First-principles data

Task: estimate the HSE06 hybrid DFT result for a substitutional gallium impurity in carbon in Fd-3m, no. 227 (charge 0, spin 1/2, about C3v symmetry, nucleus: C with 4 C at 1.49 to 1.56 Å, 1.49 Å from the atom with the most spin, mean of 3 alike).
Answer: ¹³C Fermi contact term a -12.1 MHz, dipolar part of the ¹³C hyperfine interaction, (A∥ − A_iso)/2 2.98 MHz, net unpaired spin inside the atomic Voronoi polyhedron 0.012 electrons, atomic s spin population ρ_s (PAW sphere) -0.002 electrons and N_p↑ − N_p↓ in the atom's PAW sphere 0.005 electrons

Task: estimate the DFT (PBEsol) result for Pb_1 on Pd(100).
Answer: energy change on exchange with a top-layer atom 0.562 eV

Task: estimate the r2SCAN with a full core hole result for an O atom (neighbours Ga at 1.85 Å (which has 5 O), Ga at 1.95 Å (6 O), In at 2.16 Å (5 O)) in amorphous In-Ga-Zn oxide (In:Ga:Zn = 3:1:1) (defect-free, quenched sample 8, 1 eV broadening, energy scale calibrated to ZnO's measured peak) (remark: not checked against measurements; a learned potential made the glass).
Answer: O K-edge σ_abs at peak 1 of 4 1.01 Mb, peak absorption cross section at the oxygen K edge (2nd peak out of 4) 0.76 Mb, O K-edge XAS peak height (absolute cross section, 3rd of 4 peaks) 0.62 Mb and absolute height of the 4th of 4 oxygen K-edge XAS peaks 0.65 Mb

Task: estimate the r2SCAN meta-GGA result for barium fluoride in Fm-3m, no. 225 (C1 (fluorite) structure, fully relaxed tensile deformation in the [100] direction).
Answer: volumetric strain at a tensile strain of 15% 5.5 %

Task: estimate the r2SCAN meta-GGA result for tungsten replacing zinc in ordered Mg0.5Zn0.5O in Pmc2_1, no. 26 (atomically ordered alloy).
Answer: d_min(W–O), q = 0 1.81 Å and off-center displacement of W (charge state 0) 0.42 Å

Q: What does r2SCAN meta-GGA give for an As dangling bond backed by one each of As, Ga and In, with an O atom added, near the interface of Al2O3 on As-terminated In0.5Ga0.5As(001) (top interface Al2O3/In0.5Ga0.5As(001) with As termination, no. 1, 0.9 Å on the In0.5Ga0.5As side) (remark: one site in one model; the site was built around H, so may be tight; a lower structure may be missing; the passivant also bonds to other atoms; not checked against measurements)?
A: The energy gain on capture of a free O atom (positive if bound) without change of the charge state -1 is 5.75 eV, the O binding energy E_b (free-atom reference, E_F at the In0.5Ga0.5As VBM, positive = bound) is 5.75 eV, the E_bind(O) (isolated-atom reference, exothermic positive, E_F at midgap of In0.5Ga0.5As) is 5.75 eV and the oxygen binding energy referenced to the isolated atom in the n-type limit (Fermi energy at the CBM of In0.5Ga0.5As, positive if favorable) is 5.75 eV.

Q: What does HSE06 hybrid DFT give for Ge on Y's site next to Ge on Y's site in cubic Y2O3 in Ia-3 (charge +1, spin 1/2, on the Y site with 6 O at a mean 2.28 Å and the Y site with 6 O at a mean 2.28 Å, about C1 symmetry, nucleus: O with 1 Ge at 1.89 Å and 3 Y at 2.37 to 2.47 Å, 1.89 Å from the atom with the most spin) (remark: this charge is never the stable one)?
A: The isotropic ¹⁷O hyperfine constant A_iso is -63.6 MHz, the uniaxial hyperfine constant b of the oxygen-17 nucleus (A∥ = a + 2b) is -16.7 MHz, the nuclear quadrupole coupling constant of ¹⁷O is -5.04 MHz, the asymmetry of the EFG tensor is 0.32, the net unpaired spin inside the atomic Voronoi polyhedron is 0.105 electrons and the atomic s spin population ρ_s (PAW sphere) is 0.008 electrons.

Task: estimate the r2SCAN meta-GGA result for C on O's site next to Sr on Hf's site in HfZrO4 in Pc (an ordered alloy, in its lowest form at each charge) (remark: the supercell may bias an open shell's anisotropy; not checked against measurements).
Answer: slope of defect formation energy vs. (001) biaxial tensile strain, charge state -1, Fermi level at VBM -237 meV/% and dE_f/dε (uniaxial stress ∥ [100], tensile ε > 0, q = -1, E_F = E_VBM) -80 meV/%